DFT results

| compound | symmetry | method | states at the Fermi level [per eV per atom] |
|---|---|---|---|
| Sc4MgCu3 | Pmmm, #47 | DFT-r2SCAN | 0.73 |
| HoAgPb | P6_3mc, #186 | DFT-r2SCAN | 0.13 |
| VFeGe | C2/m, #12 | DFT-r2SCAN | 0.60 |
| Ta5Cr4Mn | P4/mmm, #123 | DFT-r2SCAN | 0.64 |
| VCoB | Cmcm | DFT-r2SCAN | 0.62 |
| La2YSb3 | P-3m1, #164 | r²SCAN+rVV10 | 0.095 |
| Ag2PdSn | F-43m, #216 | DFT-r2SCAN | 0.31 |
| MgPt6In | P4/mmm | DFT-r2SCAN | 0.78 |
| ScZn17Al | R3m, #160 | DFT-r2SCAN | 0.22 |
| LaAgSi | P6_3/mmc, #194 | DFT-r2SCAN | 0.15 |
| TaRhIr | P63/mmc | DFT-r2SCAN | 0.65 |
| AuInSn | F-43m, #216 | DFT-r2SCAN | 0.31 |
| LaSc5 | R32, #155 | DFT-r2SCAN | 1.42 |
| Fe5Pd5Pt2 | C2/m, #12 | DFT-r2SCAN | 0.60 |
| Ba2NiAs2 | C2/m | r²SCAN+rVV10 | 0.63 |
| Pd5AuSi | P4/mmm | DFT-r2SCAN | 0.34 |
| MoCr4Al | F-43m, #216 | DFT-r2SCAN | 0.55 |
| Ba2PdAu2 | C2/m | DFT-r2SCAN | 0.47 |
| Ti2Rh3Ir3 | Pm, #6 | DFT-r2SCAN | 0.69 |
| MgHfPdCu | F-43m, #216 | DFT-r2SCAN | 0.58 |
| Sr8P2N3 | C2/m | r²SCAN+rVV10 | 0.10 |
| La2Ni2GeP | P-6m2, #187 | DFT-r2SCAN | 0.50 |
| TaW4Mo | P2_1/m, #11 | DFT-r2SCAN | 0.35 |
| Zr3NbCo8 | R3m, #160 | DFT-r2SCAN | 0.78 |